Computed values

Within r2SCAN+rVV10, the (0 0 1) surface plane of Sc2Te3 [#70] (ScTe2-terminated, with Sc2Te2 beneath) is found to have a surface relaxation Δz of the outer Sc atoms (relative to the slab center, outward positive) of -0.39 Å and a surface relaxation Δz of the outer Te atoms (relative to the slab center, outward positive) of 0.10 Å.
The (1 0 1) surface plane of La2NbO5 [#87] (O-terminated, with La beneath) was studied in DFT (r2SCAN), where its surface relaxation Δz of the outer O atoms (relative to the slab center, outward positive) equals 0.08 Å.
Within DFT (r2SCAN), the (1 1 0) surface plane of cubic BaSnO3 [#221] (terminated by a half layer of O, with BaSnO beneath) is found to have a surface relaxation Δz of the outer O atoms (relative to the slab center, outward positive) of -0.28 Å.
The (0 1 0) surface plane of Ag2InSbS4 [#31] (Ag2S2-terminated, with Sb beneath) was studied in r2SCAN+rVV10, where its surface relaxation Δz of the outer S atoms (relative to the slab center, outward positive) equals 0.13 Å and its surface relaxation Δz of the outer Ag atoms (relative to the slab center, outward positive) equals -0.54 Å.
The (110) surface of ZnTe [F-43m] (ending in ZnTe over ZnTe) was studied in r2SCAN+rVV10, where its surface relaxation Δz of the outer Zn atoms (relative to the slab center, outward positive) equals -0.54 Å and its surface relaxation Δz of the outer Te atoms (relative to the slab center, outward positive) equals 0.20 Å.
The (1 1 2) surface plane of Rh2CoSn [#139] (Rh2CoSn-terminated, with Rh2CoSn beneath) was studied in DFT (r2SCAN), where its surface relaxation Δz of the outer Co atoms (relative to the slab center, outward positive) equals -0.04 Å, its surface relaxation Δz of the outer Rh atoms (relative to the slab center, outward positive) equals -0.14 Å and its surface relaxation Δz of the outer Sn atoms (relative to the slab center, outward positive) equals 0.17 Å.
Within DFT (r2SCAN), the (0 1 1) surface plane of SrRh5As2 [#71] (terminated by a half layer of Sr, with Rh beneath) is found to have a surface relaxation Δz of the outer Sr atoms (relative to the slab center, outward positive) of -0.34 Å.
Within DFT (r2SCAN), the (0 0 1) surface plane of LaPt [#63] (LaPt-terminated, with LaPt beneath) is found to have a surface relaxation Δz of the outer La atoms (relative to the slab center, outward positive) of -0.06 Å and a surface relaxation Δz of the outer Pt atoms (relative to the slab center, outward positive) of -0.18 Å.
The (100) surface of BiMnS2Cl [Pnma] (ending in half a plane of S over Bi) was studied in DFT (r2SCAN), where its surface relaxation Δz of the outer S atoms (relative to the slab center, outward positive) equals 0.07 Å.
The (0 0 1) surface plane of LaY3Se6 [#11] (terminated by a half layer of Y, with Se beneath) was studied in r2SCAN+rVV10, where its surface relaxation Δz of the outer Y atoms (relative to the slab center, outward positive) equals -0.47 Å.
The (1 0 0) surface plane of Zr2O(AsO4)2 [#12] (ZrO3-terminated, with O beneath) was studied in DFT (r2SCAN), where its surface relaxation Δz of the outer Zr atoms (relative to the slab center, outward positive) equals -0.23 Å.
The (0 1 0) surface plane of Y2Pt [#62] (Y2Pt-terminated, with Y2Pt beneath) was studied in DFT (r2SCAN), where its surface relaxation Δz of the outer Pt atoms (relative to the slab center, outward positive) equals -0.48 Å.
The (0 0 1) surface plane of CuCd2(PO4)2 [#2] (O-terminated, with O and Cd beneath) was studied in DFT (r2SCAN), where its surface relaxation Δz of the outer O atoms (relative to the slab center, outward positive) equals 0.01 Å.
Within DFT (r2SCAN), the (0 2 1) surface plane of Zr3Fe2Si3 [#63] (Zr-terminated, with Si beneath) is found to have a surface relaxation Δz of the outer Zr atoms (relative to the slab center, outward positive) of -0.24 Å.
The (2 0 1) surface plane of Zr3Ga2 [#127] (Ga-terminated, with Zr beneath) was studied in DFT (r2SCAN), where its surface relaxation Δz of the outer Ga atoms (relative to the slab center, outward positive) equals 0.04 Å.
Within DFT (r2SCAN), the (1 0 0) surface plane of BaO3 [#41] (O-terminated, with BaO beneath) is found to have a surface relaxation Δz of the outer O atoms (relative to the slab center, outward positive) of -0.17 Å.
The (011) surface of C3H4KN3OS3 [P-1] (ending in H (out of HN) over S (out of HS), H (out of HS), N (out of HN) and C) was studied in r2SCAN+rVV10, where its surface relaxation Δz of the outer H atoms (relative to the slab center, outward positive) equals 0.04 Å.
Within DFT (r2SCAN), the (101) surface of Ba2BiCoO6 [I4/mmm] (ending in half a plane of Co over O) is found to have a surface relaxation Δz of the outer Co atoms (relative to the slab center, outward positive) of -0.64 Å.
The (114) surface of La2Pd4P3 [I-4m2] (ending in Pd over P) was studied in DFT (r2SCAN), where its surface relaxation Δz of the outer Pd atoms (relative to the slab center, outward positive) equals -0.28 Å.
Within DFT (r2SCAN), the (0 1 0) surface plane of CrB-type YGe (Y-terminated, with Ge beneath) is found to have a surface relaxation Δz of the outer Y atoms (relative to the slab center, outward positive) of -0.10 Å.
The (0 0 1) surface plane of Gd(SO4)(OH) [#14] (O-terminated, with H, 2 O and S beneath) was studied in DFT (r2SCAN), where its surface relaxation Δz of the outer O atoms (relative to the slab center, outward positive) equals -0.05 Å.
The (210) surface of BaCrO4 [Pnma] (ending in O over O and BaCrO2) was studied in DFT (r2SCAN), where its surface relaxation Δz of the outer O atoms (relative to the slab center, outward positive) equals 0.14 Å.
Within r2SCAN+U, the (1 1 0) surface plane of Ga2VMoO6 [#15] (O-terminated, with V beneath) is found to have a surface relaxation Δz of the outer O atoms (relative to the slab center, outward positive) of -0.01 Å.
The (11-20) surface plane of Al3O3(PO4) [#160] (AlO-terminated, with O beneath) was studied in DFT (r2SCAN), where its surface relaxation Δz of the outer O atoms (relative to the slab center, outward positive) equals 0.04 Å and its surface relaxation Δz of the outer Al atoms (relative to the slab center, outward positive) equals -0.38 Å.
The (0 0 1) surface plane of C14H16Ag2F6N6O8S2 [#12] (O-terminated, with 2 H beneath) was studied in r2SCAN+rVV10, where its surface relaxation Δz of the outer O atoms (relative to the slab center, outward positive) equals -0.21 Å.
Within DFT (r2SCAN), the (0 0 1) surface plane of PrCoGa [#62] (Pr-terminated, with Ga beneath) is found to have a surface relaxation Δz of the outer Pr atoms (relative to the slab center, outward positive) of -0.25 Å.
Within DFT (r2SCAN), the (0001) surface of SrRu2O8 [R-3] (ending in O over 3 O) is found to have a surface relaxation Δz of the outer O atoms (relative to the slab center, outward positive) of -0.05 Å.
The (010) surface of HfZr5N3 [Cmmm] (ending in Zr over Zr2N2 and Hf) was studied in DFT (r2SCAN), where its surface relaxation Δz of the outer Zr atoms (relative to the slab center, outward positive) equals -0.17 Å.
Within DFT (r2SCAN), the (111) surface of CuAl2O4 [Fd-3m] (ending in half a plane of Al over Cu) is found to have a surface relaxation Δz of the outer Al atoms (relative to the slab center, outward positive) of -0.10 Å.
Within r2SCAN+rVV10, the (1 0 0) surface plane of K2CaZr(C2O4)4·8H2O [#82] (O-terminated, with O (out of 3 O), C, a half layer of H, C, 2 O (out of 3 O), O, 2 H, 2 O and O beneath) is found to have a surface relaxation Δz of the outer O atoms (relative to the slab center, outward positive) of -0.95 Å.
Within DFT (r2SCAN), the (1 1 0) surface plane of Sc2WO6 [#136] (O-terminated, with 2 O beneath) is found to have a surface relaxation Δz of the outer O atoms (relative to the slab center, outward positive) of -0.11 Å.
Within DFT (r2SCAN), the (2 1 0) surface plane of ZrCuGe [#62] (Ge-terminated, with Zr beneath) is found to have a surface relaxation Δz of the outer Ge atoms (relative to the slab center, outward positive) of 0.01 Å.